Relaxed structures from a DFT study of an uncharged 180° domain wall in a CuInP2S6-type monolayer of CuInP2Se6; at -2% biaxial strain, started between two rows of mobile ions, two walls per 2 cells

They can include metastable forms, forms that only their symmetry keeps from distorting, and reference structures, such as a clean host or a free molecule. Many lattices were held, and may come from another functional.

A free-standing sheet (2 Cu, 2 In, 4 P and 12 Se atoms), relaxed in r2SCAN+rVV10:
20
Lattice="5.4449 -3.1436 0 10.8899 6.2873 0 0 0 18" pbc="T T F"
Se 12.608 5.104 6.997
Se 5.623 -1.062 7.06
Se 9.081 5.206 7.124
Se 9.058 -0.912 7.256
Se 10.763 2.092 7.413
Se 7.319 2.201 7.455
Cu 3.626 -0.041 7.618
P 10.869 6.26 7.732
P 10.912 0.022 8.013
In 12.764 3.101 8.916
In 7.194 0.03 9.084
P 5.453 -3.113 9.987
P 5.431 3.112 10.268
Cu 9.042 3.12 10.382
Se 3.692 -1.992 10.545
Se 1.875 0.936 10.587
Se 11.016 4.245 10.744
Se 5.414 1.036 10.876
Se 12.604 1.195 10.94
Se 9.006 0.896 11.003

A free-standing sheet (2 Cu, 2 In, 4 P and 12 Se atoms), relaxed in r2SCAN+rVV10:
20
Lattice="5.4449 -3.1436 0 10.8899 6.2873 0 0 0 18" pbc="T T F"
Se 5.285 -1.058 7.233
Se 1.886 -0.905 7.233
Se 3.718 1.962 7.233
Se 10.73 2.086 7.233
Se 7.331 2.239 7.233
Se 9.163 5.106 7.233
P 0 0 7.817
P 5.445 3.144 7.817
In 7.26 0 8.728
In 12.705 3.144 8.728
P 0 0 10.07
P 5.445 3.144 10.07
Cu 3.63 0 10.257
Cu 9.075 3.144 10.257
Se 7.158 -1.949 10.767
Se 8.999 0.886 10.767
Se 5.623 1.063 10.767
Se 12.603 1.195 10.767
Se 14.444 4.029 10.767
Se 11.068 4.207 10.767

A free-standing sheet (4 Cu, 4 In, 8 P and 24 Se atoms), relaxed in r2SCAN+rVV10:
40
Lattice="5.4449 -3.1436 0 21.7797 12.5745 0 0 0 18" pbc="T T F"
Se 18.012 8.261 6.699
Se 21.932 8.389 6.694
Se 19.893 5.267 6.786
Se 25.419 8.642 6.799
Se 23.612 11.513 6.939
Se 5.725 -0.945 7.065
Cu 19.933 9.489 7.138
Se 16.259 5.014 7.235
P 21.699 6.289 7.379
P 5.527 -3.059 7.584
Se 3.712 2.048 7.682
Se 10.794 2.026 7.744
Se 9.239 4.959 7.685
Se 7.385 2.17 7.758
Se 12.95 5.332 7.766
Cu 3.761 -0.278 8.249
P 10.944 6.202 8.166
P 5.525 3.097 8.367
In 18.155 6.275 8.669
In 23.473 9.437 8.755
In 12.771 3.041 9.245
In 7.246 -0.001 9.331
P 21.699 6.333 9.633
Cu 14.213 6.261 9.751
P 27.124 9.436 9.834
Se 3.588 -1.837 10.234
Se 19.967 7.48 10.242
Se 16.252 7.382 10.318
Se 18.138 10.36 10.255
Se 21.455 10.48 10.315
P 16.367 3.258 10.417
P 5.487 3.075 10.621
Se 1.658 0.869 10.765
Cu 9.141 3.145 10.863
Se 18.099 4.486 10.935
Se 14.499 4.2 11.061
Se 5.505 0.999 11.214
Se 11.11 4.329 11.201
Se 9.038 0.868 11.301
Se 12.634 1.183 11.306

A free-standing sheet (4 Cu, 4 In, 8 P and 24 Se atoms), relaxed in r2SCAN+rVV10:
40
Lattice="5.4449 -3.1436 0 21.7797 12.5745 0 0 0 18" pbc="T T F"
Se 5.285 -1.058 7.233
Se 1.886 -0.905 7.233
Se 3.718 1.962 7.233
Se 10.73 2.086 7.233
Se 7.331 2.239 7.233
Se 9.163 5.106 7.233
Se 16.175 5.229 7.233
Se 12.776 5.383 7.233
Se 14.608 8.25 7.233
Se 21.62 8.373 7.233
Se 18.221 8.526 7.233
Se 20.053 11.393 7.233
P 0 0 7.817
P 5.445 3.144 7.817
P 10.89 6.287 7.817
P 16.335 9.431 7.817
In 7.26 0 8.728
In 12.705 3.144 8.728
In 18.15 6.287 8.728
In 23.595 9.431 8.728
P 0 0 10.07
P 5.445 3.144 10.07
P 10.89 6.287 10.07
P 16.335 9.431 10.07
Cu 3.63 0 10.257
Cu 9.075 3.144 10.257
Cu 14.52 6.287 10.257
Cu 19.965 9.431 10.257
Se 7.158 -1.949 10.767
Se 8.999 0.886 10.767
Se 5.623 1.063 10.767
Se 12.603 1.195 10.767
Se 14.444 4.029 10.767
Se 11.068 4.207 10.767
Se 18.048 4.338 10.767
Se 19.889 7.173 10.767
Se 16.513 7.35 10.767
Se 23.492 7.482 10.767
Se 25.334 10.317 10.767
Se 21.958 10.494 10.767

A free-standing sheet (2 Cu, 2 In, 4 P and 12 Se atoms), relaxed in PBEsol:
20
Lattice="5.4032 -3.1196 0 10.8064 6.2391 0 0 0 18" pbc="T T F"
Se 12.621 5.045 6.917
Se 5.722 -0.997 6.975
Se 14.441 2.14 6.959
Se 10.723 1.925 7.28
Se 3.709 1.94 7.506
P 0.076 0.004 7.583
Se 7.558 2.276 7.801
Cu 3.742 -0.343 8.103
P 5.493 3.064 8.164
In 12.593 3.067 8.831
In 7.166 -0.038 9.17
P 16.116 3.169 9.836
Cu 8.638 3.07 9.895
Se 3.596 -1.675 10.199
P 10.771 0.068 10.417
Se 10.631 4.182 10.494
Se 1.709 0.89 10.72
Se 5.438 1.098 11.041
Se 12.486 1.337 11.025
Se 8.866 0.975 11.083

A free-standing sheet (2 Cu, 2 In, 4 P and 12 Se atoms), relaxed in PBEsol:
20
Lattice="5.4032 -3.1196 0 10.8064 6.2391 0 0 0 18" pbc="T T F"
Se 5.179 -1.02 7.243
Se 1.93 -0.856 7.243
Se 3.697 1.876 7.243
Se 10.582 2.1 7.243
Se 7.334 2.264 7.243
Se 9.1 4.995 7.243
P 0 0 7.809
P 5.403 3.12 7.809
In 7.204 0 8.69
In 12.608 3.12 8.69
P 0 0 10.064
P 5.403 3.12 10.064
Cu 3.602 0 10.267
Cu 9.005 3.12 10.267
Se 7.112 -1.898 10.757
Se 8.894 0.869 10.757
Se 5.607 1.028 10.757
Se 12.516 1.222 10.757
Se 14.297 3.989 10.757
Se 11.01 4.148 10.757

A free-standing sheet (4 Cu, 4 In, 8 P and 24 Se atoms), relaxed in PBEsol:
40
Lattice="5.4032 -3.1196 0 21.6129 12.4782 0 0 0 18" pbc="T T F"
Se 17.871 8.176 6.684
Se 21.77 8.347 6.686
Se 19.697 5.205 6.793
Se 25.187 8.6 6.772
Se 23.434 11.378 6.895
Se 5.733 -0.903 7.031
Cu 19.768 9.429 7.109
Se 16.088 4.97 7.248
P 21.515 6.242 7.376
P 5.49 -3.027 7.546
Se 3.669 2.025 7.657
Se 10.649 2.042 7.791
Se 7.382 2.17 7.763
Se 9.195 4.828 7.751
Se 12.948 5.338 7.831
Cu 3.741 -0.285 8.153
P 10.881 6.141 8.205
P 5.493 3.066 8.367
In 18.001 6.236 8.669
In 23.281 9.37 8.773
In 12.684 3.01 9.227
In 7.207 -0.01 9.33
P 21.521 6.29 9.632
Cu 14.092 6.217 9.847
P 26.894 9.374 9.796
Se 3.552 -1.716 10.17
Se 19.801 7.479 10.237
Se 18.056 10.243 10.209
Se 16.129 7.309 10.343
Se 21.197 10.377 10.25
P 16.247 3.242 10.454
P 5.454 3.036 10.623
Se 1.664 0.82 10.752
Cu 9.089 3.117 10.889
Se 17.964 4.514 10.969
Se 14.346 4.147 11.106
Se 5.465 0.943 11.207
Se 11.063 4.276 11.228
Se 8.952 0.848 11.315
Se 12.553 1.19 11.314

A free-standing sheet (4 Cu, 4 In, 8 P and 24 Se atoms), relaxed in PBEsol:
40
Lattice="5.4032 -3.1196 0 21.6129 12.4782 0 0 0 18" pbc="T T F"
Se 5.179 -1.02 7.243
Se 1.93 -0.856 7.243
Se 3.697 1.876 7.243
Se 10.582 2.1 7.243
Se 7.334 2.264 7.243
Se 9.1 4.995 7.243
Se 15.986 5.219 7.243
Se 12.737 5.383 7.243
Se 14.503 8.115 7.243
Se 21.389 8.339 7.243
Se 18.14 8.503 7.243
Se 19.906 11.234 7.243
P 0 0 7.809
P 5.403 3.12 7.809
P 10.806 6.239 7.809
P 16.21 9.359 7.809
In 7.204 0 8.69
In 12.608 3.12 8.69
In 18.011 6.239 8.69
In 23.414 9.359 8.69
P 0 0 10.064
P 5.403 3.12 10.064
P 10.806 6.239 10.064
P 16.21 9.359 10.064
Cu 3.602 0 10.267
Cu 9.005 3.12 10.267
Cu 14.409 6.239 10.267
Cu 19.812 9.359 10.267
Se 7.112 -1.898 10.757
Se 8.894 0.869 10.757
Se 5.607 1.028 10.757
Se 12.516 1.222 10.757
Se 14.297 3.989 10.757
Se 11.01 4.148 10.757
Se 17.919 4.341 10.757
Se 19.7 7.108 10.757
Se 16.413 7.268 10.757
Se 23.322 7.461 10.757
Se 25.103 10.228 10.757
Se 21.816 10.387 10.757

A free-standing sheet (2 Cu, 2 In, 4 P and 12 Se atoms), relaxed in LDA:
20
Lattice="5.3495 -3.0885 0 10.699 6.1771 0 0 0 18" pbc="T T F"
Se 12.504 4.974 6.915
Se 5.672 -0.982 6.977
Se 14.292 2.09 6.986
Se 10.604 1.923 7.297
Se 3.665 1.918 7.51
P 0.082 -0.005 7.586
Se 7.513 2.273 7.828
Cu 3.704 -0.341 8.079
P 5.441 3.036 8.173
In 12.469 3.036 8.841
In 7.094 -0.038 9.16
P 5.259 -3.036 9.827
Cu 8.552 3.037 9.921
Se 3.562 -1.623 10.172
P 10.654 0.069 10.414
Se 10.527 4.133 10.491
Se 1.713 0.879 10.703
Se 5.363 1.068 11.014
Se 12.362 1.333 11.023
Se 8.755 0.962 11.085

A free-standing sheet (2 Cu, 2 In, 4 P and 12 Se atoms), relaxed in LDA:
20
Lattice="5.3495 -3.0885 0 10.699 6.1771 0 0 0 18" pbc="T T F"
Se 5.11 -0.995 7.256
Se 1.933 -0.839 7.256
Se 3.656 1.834 7.256
Se 10.459 2.094 7.256
Se 7.283 2.249 7.256
Se 9.006 4.922 7.256
P 0 0 7.81
P 5.35 3.089 7.81
In 7.133 0 8.681
In 12.482 3.089 8.681
P 0 0 10.054
P 5.35 3.089 10.054
Cu 3.566 0 10.282
Cu 8.916 3.089 10.282
Se 7.047 -1.868 10.744
Se 8.793 0.86 10.744
Se 5.558 1.008 10.744
Se 12.396 1.221 10.744
Se 14.142 3.948 10.744
Se 10.908 4.097 10.744

A free-standing sheet (4 Cu, 4 In, 8 P and 24 Se atoms), relaxed in LDA:
40
Lattice="5.3495 -3.0885 0 21.398 12.3542 0 0 0 18" pbc="T T F"
Se 17.705 8.079 6.707
Se 21.566 8.262 6.7
Se 19.497 5.117 6.832
Se 24.929 8.508 6.78
Se 23.209 11.244 6.881
Se 5.689 -0.881 7.027
Cu 19.581 9.33 7.101
Se 15.909 4.937 7.272
P 21.303 6.169 7.396
P 5.446 -2.998 7.536
Se 3.624 2.005 7.643
Se 10.528 2.038 7.798
Se 7.331 2.156 7.768
Se 9.097 4.763 7.784
Se 12.846 5.306 7.867
Cu 3.7 -0.282 8.113
P 10.77 6.085 8.226
P 5.44 3.036 8.358
In 17.821 6.173 8.683
In 23.058 9.273 8.778
In 12.55 2.986 9.224
In 7.135 -0.012 9.316
P 21.308 6.229 9.641
P 26.633 9.282 9.775
Cu 13.955 6.152 9.887
Se 3.522 -1.664 10.134
Se 19.6 7.427 10.23
Se 17.9 10.136 10.201
Se 20.975 10.261 10.219
Se 15.973 7.23 10.356
P 16.079 3.218 10.465
P 5.39 3.003 10.602
Se 1.671 0.804 10.728
Cu 8.989 3.092 10.896
Se 17.791 4.487 10.973
Se 14.182 4.103 11.12
Se 5.382 0.913 11.167
Se 10.952 4.225 11.222
Se 8.844 0.843 11.291
Se 12.42 1.187 11.3

A free-standing sheet (4 Cu, 4 In, 8 P and 24 Se atoms), relaxed in LDA:
40
Lattice="5.3495 -3.0885 0 21.398 12.3542 0 0 0 18" pbc="T T F"
Se 5.11 -0.995 7.256
Se 1.933 -0.839 7.256
Se 3.656 1.834 7.256
Se 10.459 2.094 7.256
Se 7.283 2.249 7.256
Se 9.006 4.922 7.256
Se 15.809 5.182 7.256
Se 12.632 5.338 7.256
Se 14.355 8.011 7.256
Se 21.158 8.271 7.256
Se 17.982 8.427 7.256
Se 19.705 11.1 7.256
P 0 0 7.81
P 5.35 3.089 7.81
P 10.699 6.177 7.81
P 16.049 9.266 7.81
In 7.133 0 8.681
In 12.482 3.089 8.681
In 17.832 6.177 8.681
In 23.181 9.266 8.681
P 0 0 10.054
P 5.35 3.089 10.054
P 10.699 6.177 10.054
P 16.049 9.266 10.054
Cu 3.566 0 10.282
Cu 8.916 3.089 10.282
Cu 14.265 6.177 10.282
Cu 19.615 9.266 10.282
Se 7.047 -1.868 10.744
Se 8.793 0.86 10.744
Se 5.558 1.008 10.744
Se 12.396 1.221 10.744
Se 14.142 3.948 10.744
Se 10.908 4.097 10.744
Se 17.746 4.309 10.744
Se 19.492 7.037 10.744
Se 16.257 7.185 10.744
Se 23.095 7.398 10.744
Se 24.841 10.125 10.744
Se 21.607 10.274 10.744
